When Ga3AlN3As [P3m1] is calculated with optB86b-vdW, the cell volume per atom is 14 Å3/atom. When TiTaCr4 [F-43m] (+2% biaxial strain in the (110) plane) is calculated with PBEsol (remark: without LO-TO splitting), the highest-frequency Γ mode without LO–TO splitting is 412 cm-1. When ordered Ge0.25Si0.75O2 [C2/m] is calculated with r2SCAN, the lattice parameter a is 8.468 Å, the b-axis length is 5.444 Å, the length of lattice vector c is 4.245 Å, the density is 4.835 g/cc, the ⟨dNN⟩ is 1.772 Å and the conventional-cell β is 90.44 deg. When HfBaAs2 [P6_3/mmc] is calculated with WC, the cell volume per atom is 26 Å3/atom. We ran OFR2 on Nb2Si3C5 [R3m] and found that its cell volume per atom is 12 Å3/atom. We ran revTPSS on NaRhSe2 [R3m] and found that its ΔEf is -0.7 eV/atom. We ran PBEsol on alpha-KHF2 and found that its Hill-averaged shear modulus GH is 15.03 GPa, its Hill-averaged Young's modulus is 38.48 GPa, its c11 is 52.47 GPa, its c12 is 25.29 GPa and its c13 is 15.08 GPa. We ran PET-OMAD-S (machine-learned potential) on AlB3AsSb3 [Pmm2] and found that its cell volume per atom is 19 Å3/atom. We ran r2SCAN on Mg4Cd2Te3S3 [P1] and found that its εs is 8. We ran PET-OMAD-S (machine-learned potential) on Ag2LaSrP2 [P-3m1] and found that its c44 is 38.57 GPa, its Poisson's ratio (Voigt–Reuss–Hill average) is 0.251, its longitudinal wave velocity of the polycrystalline aggregate is 4.416 km/s, its isotropic aggregate VS is 2.545 km/s and its θD from the mean sound velocity is 299.1 K. When antiperovskite ZnCo3C is calculated with r²SCAN+SOC, the density of states within about 0.2 eV of the Fermi energy is 0.936 states/eV per atom, the max. atomic spin moment ms is 1.320 Bohr magnetons and the largest single-atom μ_orb (magnitude) is 0.093 Bohr magnetons. We ran PBEsol on LaTaO4 [Cmc21] (-1% uniaxial strain along [010]) and found that its strain energy per atom is 0.474 meV/atom and its σ_uniaxial (tensile > 0) is -1.123 GPa.